| crystal | system | method | remark | optical permittivity along a | optical permittivity along b | optical permittivity along c |
|---|---|---|---|---|---|---|
| rutile TiO2 | (101) film strained 50% of the way to the lattice of MoO2, space group P1, the ideal rutile cell's axes | PBEsol on r2SCAN+rVV10 geometries | this method missed its lab check; its symmetry isn't settled | 6.88 | 7.05 | 8.71 |